monoclinic Sr-Au-Al compound Sr3Au2Al4 (space group C2/m) | r²SCAN | EFG tensor eigenvalue V_zz for Au: 38.0 ×10²¹ V/m² | EFG asymmetry (Au): 0.35 | magnitude of e²qQ/h at the Au site: 503 MHz | highest nuclear quadrupole resonance frequency of gold: 256 MHz
Cr(111) [Im-3m]/Bi2O3(10-1) [P21/c] contact | r²SCAN+rVV10 with HSE06 band edges (remark: this method failed a lab check: a barrier's change between two metals on one substrate) | E_c − E_F at the interface: 0.64 eV
Rb2AuCl (space group Cmcm), 197Au Mössbauer spectrum | r²SCAN+rVV10 | ΔE_Q(Au): 2.08 mm/s | EFG tensor eigenvalue V_zz for Au: 19.5 ×10²¹ V/m² | EFG asymmetry (Au): 0.23
trigonal gold bismuth antimonide Au3Bi5Sb (space group P31m), Mössbauer signal from 197Au nuclei | r²SCAN+rVV10 | ΔE_Q(Au): 0.88 mm/s | EFG tensor eigenvalue V_zz for Au: 8.01 ×10²¹ V/m² | EFG asymmetry (Au): 0.50
monoclinic Ag2 Ge1 Hg1 S3 Te1 (space group Cm) | r²SCAN+rVV10 | EFG tensor eigenvalue V_zz for Hg: 18.4 ×10²¹ V/m² | EFG asymmetry (Hg): 0.69 | magnitude of e²qQ/h at the Hg site: 172 MHz | highest nuclear quadrupole resonance frequency of mercury: 92.7 MHz
triclinic gold scandium oxide Au3ScO6 (space group P-1), hafnium dopant on a scandium site, in equilibrium with the phases into which the crystal would decompose | r²SCAN with HSE06 band edges (remark: further charges may be stable) | E_form at the VBM (q = +1): -0.51 eV
Co3Ir (space group Pmmn) | r²SCAN + SOC | Ir orbital moment for magnetization along the a axis: 0.107 μB | m_orb(Ir) for M ∥ b: 0.102 μB
orthorhombic calcium aluminum germanide Ca3Al2Ge2 (space group Immm) | HSE06 + SOC | S_undoped(900 K) with DOS scattering: -7 uV/K
HfCoNiPt (space group Pmmm) | r²SCAN | EFG tensor eigenvalue V_zz for Hf: 6.02 ×10²¹ V/m² | magnitude of e²qQ/h at the Hf site: 490 MHz | highest nuclear quadrupole resonance frequency of hafnium: 105 MHz
tetragonal Ti-Co-Ir compound Ti3Co2Ir (space group P4/mmm) | r²SCAN | EFG tensor eigenvalue V_zz for Ir: -12.0 ×10²¹ V/m² | EFG asymmetry (Ir): 0.00
hexagonal H3 N1 Na1 O3 P1 (space group P63), vacant oxygen site | HSE (remark: further charges may be stable) | E(2+/0) - E_VBM: 2.32 eV | E_CBM - E(2+/0): 4.74 eV
orthorhombic ordered In0.5Al0.5N (space group Pna21), manganese dopant on an indium site, in equilibrium with the phases into which the crystal would decompose | r²SCAN with HSE06 band edges | E_form at the VBM (q = +4): -0.20 eV | E_form at the VBM (q = +3): -0.88 eV | E_form at the VBM (q = +2): -1.15 eV | E_form at the VBM (q = +1): -0.08 eV | E_form at the VBM (q = 0): 1.38 eV
hexagonal lithium nickel nitride Li5Ni3N3 (space group P-62m) | r²SCAN | daylight transmission at 10 nm thickness: 48 %
rhombohedral Co-Pd compound CoPd3 (space group R-3m) | r²SCAN + SOC | Co orbital moment for magnetization along the a axis: 0.087 μB
SrCaTeSe (space group R3m), Li on Sr's site | r²SCAN+rVV10 with HSE06 band edges (remark: further charges may be stable) | relaxation energy for electron capture in charge state 0: 0.37 eV | average phonon energy ⟨ħω⟩ for electron trapping at a defect of charge 0: 20 meV | lower limit on the Huang–Rhys factor for electron capture by a center of charge 0: 18.8 | configuration-coordinate crossing-point barrier for electron capture by the 0 charge state: 1.87 eV | PL peak position for radiative electron capture by the 0 charge state: 1.67 eV | emission linewidth at room temperature for electron capture by the 0 charge state: 0.33 eV
tetragonal Ti-Mn-Ir compound Ti5Mn4Ir (space group P4/mmm) | r²SCAN + SOC | magnetocrystalline anisotropy energy per unit volume: 0.16 MJ/m³ | magnetic anisotropy energy (MAE): 0.034 meV per magnetic atom
rhombohedral zinc selenide ZnSe (space group R3m) | r²SCAN + SOC | S_undoped(900 K) with DOS scattering: -1001 uV/K
triclinic thallium barium iron bromide TlBaFe2Br8 (space group P1) | r²SCAN+U+rVV10 | energy separation to the next valence band of the same spin: 0.41 eV
monoclinic palladium gold fluoride PdAu3F9 (space group Cc) | r²SCAN | energy above the hull (EAH): 125 meV/atom
IrCuSn4 (space group I4/mcm), 193Ir Mössbauer spectrum | r²SCAN | ΔE_Q(Ir): 0.12 mm/s | EFG tensor eigenvalue V_zz for Ir: 0.77 ×10²¹ V/m² | EFG asymmetry (Ir): 0.00
monoclinic silver manganese oxide Ag3MnO4 (space group C2/c) | r²SCAN + SOC | orbital moment of Mn with magnetisation in the [1 0 0.17] direction: -0.026 μB | m_orb(Mn) for M ∥ b: -0.019 μB
trigonal Bi4 Se7 Si1 (space group P-3m1) | r²SCAN + SOC (remark: The undoped crystal's own electrons and holes change the coefficient by 10 μV/K or more up to 10¹⁹ per cm³ at 300 K, up to 10²⁰ at 600 K and up to 10²¹ at 900 K, and the second set's often at heavier doping and lower temperature too. Those values, of which some even have their sign reversed, hang on the gap, and on giving electrons and holes the same relaxation time. r2SCAN usually makes a gap too narrow. HSE06 gives these bands a gap of 0.22 eV) | undoped conductivity σ along lattice vector c divided by scattering time τ at room temperature: 0.080 ×10¹⁸ per Ω m s | undoped conductivity σ along lattice vector c divided by scattering time τ at 600 K: 0.34 ×10¹⁸ per Ω m s | undoped conductivity σ along lattice vector c divided by scattering time τ at 900 K: 0.61 ×10¹⁸ per Ω m s
hexagonal scandium manganese silicide ScMn3Si2 (space group P6/mmm) | r²SCAN + SOC | orbital moment μ_L of Mn for spins parallel to the c axis: 0.013 μB | Mn orbital moment for magnetization along [120]: 0.015 μB
tetragonal strontium tin phosphide SrSnP (space group P4/nmm), negative charge carriers (e⁻) | r²SCAN + SOC (remark: The undoped crystal's own electrons and holes change the coefficient by 10 μV/K or more up to 10²¹ per cm³ at 300 K, up to 10²¹ at 600 K and up to 10²¹ at 900 K, and the second set's often at heavier doping and lower temperature too. Those values hang on the overlap, and on giving electrons and holes the same relaxation time. r2SCAN can close a real gap. HSE06 gives these bands no gap) | thermoelectric power at 600 K and a carrier density of 1e+20 cm⁻³: -5 uV/K | thermoelectric power at 600 K and a carrier density of 1e+21 cm⁻³: -4 uV/K
orthorhombic Hf-Ti-Ir compound HfTi2Ir (space group Immm), Mössbauer signal from 193Ir nuclei | r²SCAN | ΔE_Q(Ir): 3.43 mm/s | EFG tensor eigenvalue V_zz for Ir: 22.1 ×10²¹ V/m² | EFG asymmetry (Ir): 0.20
orthorhombic Rh-Ir-Pt compound Rh2Ir3Pt2 (space group Cmmm) | r²SCAN | EFG tensor eigenvalue V_zz for Pt: 2.07 ×10²¹ V/m² | EFG asymmetry (Pt): 0.60
Ag2RhV2Se6 (space group P-1) | r²SCAN | net magnetization: 0.27 μ_B/atom
monoclinic Ba6 Cl2 P3 (space group C2/m) | r²SCAN+rVV10 | shortest Ba–P distance: 3.15 Å | shortest Ba–Cl distance: 3.36 Å
rhombohedral O24 P6 Sb1 Ta3 (space group R3), at 300 K | r²SCAN | 100 × τ_4ph⁻¹/τ_total⁻¹ for heat-carrying modes: 11 | coherence contribution to lattice thermal conductivity in percent: 43
tetragonal V-Fe-Pd compound VFe2Pd (space group P4/mmm) | r²SCAN + SOC | magnetocrystalline anisotropy energy per unit volume: 0.67 MJ/m³ | magnetic anisotropy energy (MAE): 0.073 meV per magnetic atom | μ₀H_a: 2.7 T | hardness parameter κ: 1.49 | BH_max limit: 75 kJ/m³
SrMoF6 (space group C2/m) | r²SCAN+U | energy above the hull (EAH): 13 meV/atom
orthorhombic barium copper phosphide BaCu2P4 (space group Fddd), negative charge carriers (e⁻) | HSE06 + SOC | thermoelectric power at 900 K and a carrier density of 1e+19 cm⁻³: -5 uV/K